First-principles data

Compound & Space group & System & Method & Remark & Result \\
\hline
orthorhombic WSrO₂N & Pmma, no. 51 & - & r2SCAN & - & energy width ΔE of the transparent range above the lowest plasmon resonance 1.50 eV; photon-energy span of the hyperbolic band 0.48 eV; chroma C* 34; L* 64; a* 20; b* 28 \\
trigonal La₂SrON₂ & P3m1, no. 156 & - & G0W0 from r2SCAN & - & minimum direct gap from r²SCAN-based G₀W₀ 2.36 eV; difference between the direct and fundamental band gaps (G0W0 from r2SCAN) 0.00 eV \\
cubic PbNa₂Cs₆ & Fm3̄m, no. 225 & - & r2SCAN+rVV10 & - & crystallographic density Dx 2.37 g/cm³; crystal binding energy relative to isolated atoms 1.11 eV per atom \\
tetragonal AuIrTh & P4/nmm, no. 129 & - & r2SCAN & - & magnetization M 0.0 μB per atom \\
tetragonal MgLi₂I₄ & I4̄2m, no. 121 & - & r2SCAN+rVV10 & without LO-TO splitting & ω_max(Γ) 315 cm^-1 \\
cubic BeCuPd₂ & Fm3̄m, no. 225 & - & PBEsol & - & formation energy -0.4 eV per atom \\
marcasite-type OsSb₂ & - & temperature: 300 & PBEsol & - & largest eigenvalue of the κl tensor at 300 K (Peierls–Boltzmann equation, DFT-PBEsol) 26.78 W/(m K); lowest directional lattice thermal conductivity at 300 K (PBEsol) 23.24 W/(m K); PBEsol ratio of κph along the most conductive direction to κph along the least conductive at 300 K 1.2; directionally averaged isotopically pure lattice thermal conductivity κ_lat at 300 K from the Boltzmann transport equation with the PBEsol functional 25.34 W/(m K); average phonon linewidth-to-frequency ratio at 300 K from the Boltzmann transport equation with PBEsol 0.3 %; mean free path at which the normalised cumulative κph reaches 0.5 at 300 K in PBEsol BTE calculations 72.5 nm \\
triclinic HfLuO₃F & P1̄, no. 2 & - & r2SCAN & - & optical dielectric constant 3.81; lowest zone-centre optical mode frequency 101 cm^-1; maximum phonon frequency ω_max at Γ (with NAC) 763 cm^-1; mean wavenumber of the polar vibrational modes 261 cm^-1 \\
InF3 & R-3c & - & r2SCAN & - & optical dielectric constant 2.22; lowest zone-centre optical mode frequency 117 cm^-1; maximum phonon frequency ω_max at Γ (with NAC) 602 cm^-1 \\
tetragonal BiY₂O₂ & I4/mmm, no. 139 & - & r2SCAN+rVV10 & - & smallest principal value of ħω_p 0.29 eV; solar absorption efficiency of a flat surface 45 %; plasmonic quality factor −ε1/ε2 at 633 nm 0.00; spectral reflectance at 633 nm 65 %; visible light transmittance of a film 10 nm thick 95 %; absolute reflectance anisotropy between polarizations at 633 nm 64 points \\
rhombohedral Pd₃LiNa₂ & R3̄m, no. 166 & - & PBEsol & - & resistivity ρ at 300 K 6 μΩ cm \\
Tm2Zn17 & R-3m & - & r2SCAN & - & mean linear thermal expansion coefficient at 300 K within the full quasi-harmonic approximation (r2SCAN) 20.5 ×10⁻⁶ K⁻¹; fraction of the positive contribution to thermal expansion canceled by modes with negative Grüneisen parameters at 300 K (r2SCAN) 0.0 %; Young's modulus times the square of the r2SCAN mean linear thermal expansion coefficient at 300 K 51.6 J/(m³ K²) \\
monoclinic Sn₂BaS₃ & Cm, no. 8 & - & r2SCAN+rVV10 & - & magnetization M 0.0 μB per atom \\
trigonal Sr₂N & P3̄m1, no. 164 & - & r2SCAN & - & electrical resistivity due to phonon scattering at 300 K in the direction of highest conductivity, calculated with r²SCAN 5.24 μΩ cm; maximum-to-minimum directional resistivity ratio from the r²SCAN functional 16.35; electrical resistivity due to phonon scattering at 77 K, calculated with Ziman's formula and the r2SCAN functional 1.02 μΩ cm; phonon-limited (1/ρ)(dρ/dT) at T = 300 K from r2SCAN 0.39 % per K; Drude relaxation time at 300 K (r2SCAN) 91.2 fs; unscreened plasma frequency ωp from the r²SCAN functional 2.65 eV \\
hexagonal AlCuLu & P6̄2m, no. 189 & - & r2SCAN+rVV10, for the best-conducting or the mean polarisation & - & ħω_p of the lowest plasmon (most conductive polarisation or polarisation average) 15.09 eV \\
monoclinic LiAs & P2₁/c, no. 14 & - & evGW0 & - & computed band gap 1.3 eV \\
cubic ordered Hf₀.₇₅Zr₀.₂₅N & Pm3̄m, no. 221 & - & r2SCAN & - & volume 12 A^3/atom \\
tetragonal ZnRb₂SiTe₄ & I4̄2m, no. 121 & - & HSE06 & - & computed band gap 1.9 eV \\
h-BN & - & gap: G0W0 & the Bethe-Salpeter equation (on r2SCAN's bands, from G0W0's gap) & - & computed energy of the lowest optically active exciton (with Eg from G0W0) 5.32 eV \\
rhombohedral AgYS₂ & R3̄m, no. 166 & - & r2SCAN & - & formation energy -1.5 eV per atom \\
orthorhombic Ga₃BO₆ & Pnma, no. 62 & - & r2SCAN & - & effective mass of electrons 0.34 m_0 \\
hexagonal Ca₃As₂P & P6̄2m, no. 189 & - & r2SCAN+rVV10 & - & crystallographic density Dx 3.30 g/cm³; ΔE vs. competing phases -1 meV per atom; crystal binding energy relative to isolated atoms 4.01 eV per atom \\
monoclinic MoV₂O₈ & Cm, no. 8 & - & HSE06 & - & computed band gap 2.0 eV \\
TiRh6Ir3 & C2/m & - & r2SCAN & - & formation energy -0.3 eV per atom \\
cubic HgSrLi₂ & Fm3̄m, no. 225 & - & r2SCAN & - & formation energy -0.2 eV per atom \\
orthorhombic ThSi₂As₄ & Cccm, no. 66 & temperature: 300, grain: 50 & Boltzmann equation in PET-MAD, on a structure that the potential relaxed and DFT didn't & - & wave-like tunneling fraction of κL at 300 K from the Boltzmann transport equation with a machine learning potential 2 %; Γ_4ph/Γ_total of heat-carrying modes (300 K, BTE, ML potential) 3 %; phonon mean free path at which the normalized cumulative κL reaches 0.5 (BTE with an MLFF, T = 300 K) 74.4 nm; κl,avg (grain size 50 nm, 300 K, MLIP-BTE) 2.39 W/(m K) \\
rhombohedral KSbO₃ & R3̄, no. 148 & - & r2SCAN & - & crystallographic density Dx 4.51 g/cm³; ΔE vs. competing phases 6 meV per atom; crystal binding energy relative to isolated atoms 4.16 eV per atom \\
hexagonal Ti₃GeC₂ & P6₃/mmc, no. 194 & - & PBEsol & - & electron–phonon coupling constant times mean square phonon energy 462 meV²; logarithmic average phonon frequency ω_log 31.5 meV \\
rhombohedral BiNaSe₂ & R3̄m, no. 166 & carriers: holes & a thermal average over PBEsol's bands (fitted to HSE06's, with spin-orbit coupling) & - & HSE06 hole conductivity mass m*_cond 1.032 m_0 \\
α-MoHg₂O₄ & C2/c, no. 15 & - & r2SCAN+D4 & - & m*_DOS,e 2.29 m_0; minimum energy separation to the next conduction band for states near the CBM 0.00 eV; lightest principal electron mass 0.26 m_0; maximum directional electron effective mass 3.62 m_0; splitting between the lowest and next conduction bands at the conduction band minimum 0.34 eV; m*_DOS,h 1.10 m_0 \\
monoclinic La₃Ge₃I₂ & C2/m, no. 12 & - & r2SCAN+rVV10 & - & volume 30 A^3/atom \\
beta-Sn₂P₂O₇ & P1̄, no. 2 & - & an independent-particle absorption spectrum (r2SCAN, shifted to HSE06's gap) & - & birefringence at 589 nm 0.056; index of refraction at 589 nm 1.84; computed energy of the absorption threshold above the fundamental gap 0.34 eV \\